DFT results

According to r2SCAN, SrMgAg5 (space group I-4m2) (-1% biaxial strain in the (001) plane) has an electronic density of states near the Fermi level (within about 0.2 eV) of 0.373 states/eV per atom, a strain energy E$_s$ of 1.639 meV/atom and a half-trace of the in-plane stress tensor (compression negative) of -1.295 GPa.
At the MS1 level, BaAg$_2$MnSe$_4$ (space group I222) shows an electronic density of states near the Fermi level (within about 0.2 eV) of 0.329 states/eV per atom, a spin polarisation near the Fermi level of 65.23 % and a highest spin moment of any atom of 3.496 μ_B.
According to r2SCAN, Cs2RbAgF6 (space group Fm-3m) (remark: doubtful: the average over energy may be far from the value at the Fermi level itself, and can even change the other way) has an electronic density of states near the Fermi level (within about 0.2 eV) of 1.001 states/eV per atom.
According to PBEsol, Zn5SSe3Te (space group R3m) has an electronic density of states near the Fermi level (within about 0.2 eV) of 0.191 states/eV per atom.
At the AM05 level, AlAgF6 (space group R-3) (-3% uniaxial strain along [0001]) (remark: doubtful: the average over energy may be far from the value at the Fermi level itself, and can even change the other way) shows an electronic density of states near the Fermi level (within about 0.2 eV) of 1.335 states/eV per atom.
At the LDA level, ScZrBi (space group I4/mmm) (-4.5% biaxial strain in the (110) plane, other dimensions held) shows an electronic density of states near the Fermi level (within about 0.2 eV) of 0.956 states/eV per atom.
According to LAK, zirconium monosulfide (space group P4/nmm) (-2% uniaxial strain along [100]) has an electronic density of states near the Fermi level (within about 0.2 eV) of 0.613 states/eV per atom and a mean Fermi speed of 4.671 10⁵ m/s.
According to r2SCAN, AuCu$_3$Sn$_4$ (space group C2/m) (-2.4% biaxial strain in the (100) plane, other dimensions held) has an electronic density of states near the Fermi level (within about 0.2 eV) of 0.294 states/eV per atom, a strain energy E$_s$ of 16.77 meV/atom and a half-trace of the in-plane stress tensor (compression negative) of -5.771 GPa.
At the revTPSS level, PtNiCuAl (space group Pmmm) shows an electronic density of states near the Fermi level (within about 0.2 eV) of 0.267 states/eV per atom and a mean Fermi speed of 4.640 10⁵ m/s.
According to r2SCAN, Sr$_2$Zn$_4$GeSi$_3$ (space group P$\bar{4}$m2) (+1% biaxial strain in the (001) plane) has an electronic density of states near the Fermi level (within about 0.2 eV) of 0.199 states/eV per atom, a strain energy E$_s$ of 1.695 meV/atom and a half-trace of the in-plane stress tensor (compression negative) of 1.352 GPa.
At the HSE06 level, Ru$_6$BSi$_2$ (space group P$\bar{6}$2m) shows an electronic density of states near the Fermi level (within about 0.2 eV) of 0.492 states/eV per atom.
According to AM05, Zr$_4$RuSi$_4$ (space group C2/m) (+3.6% shear strain between [010] and [001]) has an electronic density of states near the Fermi level (within about 0.2 eV) of 0.480 states/eV per atom.
At the AM05 level, ZrCo$_2$Sb$_2$ (space group P$\bar{3}$m1) (at 1.5 GPa) shows an electronic density of states near the Fermi level (within about 0.2 eV) of 0.824 states/eV per atom.
At the MS0 level, CuMo8 (space group I4/mmm) (+1.5% uniaxial strain along [110], other dimensions held) shows an electronic density of states near the Fermi level (within about 0.2 eV) of 0.735 states/eV per atom, a strain energy E$_s$ of 3.463 meV/atom and a σ (uniaxial, tension positive) of 5.245 GPa.
According to r2SCAN, TiCo$_7$ (space group P$\bar{6}$m2) (-1.5% biaxial strain in the (0001) plane) (remark: doubtful) has an electronic density of states near the Fermi level (within about 0.2 eV) of 0.916 states/eV per atom, a spin polarisation near the Fermi level of -69.59 %, a highest spin moment of any atom of 1.845 μ_B, a strain energy E$_s$ of 7.025 meV/atom and a half-trace of the in-plane stress tensor (compression negative) of -6.600 GPa.
At the HSE06 level, MnFe2Al4 (space group R-3m) shows an electronic density of states near the Fermi level (within about 0.2 eV) of 0.213 states/eV per atom, a spin polarisation near the Fermi level of -4.55 % and a highest spin moment of any atom of 3.559 μ_B.
At the MS-B86bl level, Ca$_2$MgPt$_4$Ge$_3$ (space group P$\bar{4}$m2) shows an electronic density of states near the Fermi level (within about 0.2 eV) of 0.566 states/eV per atom.
According to PBEsol, HfPtNi$_4$ (space group F$\bar{4}$3m) has an electronic density of states near the Fermi level (within about 0.2 eV) of 0.999 states/eV per atom.
According to PBEsol, cubic perovskite BaNbO$_3$ (+0.5% biaxial strain in the (111) plane) has an electronic density of states near the Fermi level (within about 0.2 eV) of 0.248 states/eV per atom, a strain energy E$_s$ of 0.575 meV/atom and a half-trace of the in-plane stress tensor (compression negative) of 1.501 GPa.
According to rev-vdW-DF2, SnCdSeTe (space group P21/m) (on the lattice of SnGeSeTe) has an electronic density of states near the Fermi level (within about 0.2 eV) of 0.117 states/eV per atom.
According to MS2, ScHf3C2S2 (space group P3m1) has an electronic density of states near the Fermi level (within about 0.2 eV) of 0.316 states/eV per atom.
According to LDA, A15 trivanadium silicide (+0.75% uniaxial strain along [111]) has an electronic density of states near the Fermi level (within about 0.2 eV) of 1.534 states/eV per atom.
According to MN12-SX, ThSi2-type YSi2 (space group I41/amd) (+1% biaxial strain in the (110) plane) has an electronic density of states near the Fermi level (within about 0.2 eV) of 0.312 states/eV per atom.
According to HSE06, MgSc$_2$N (space group P6$_3$/mmc) has an electronic density of states near the Fermi level (within about 0.2 eV) of 0.680 states/eV per atom.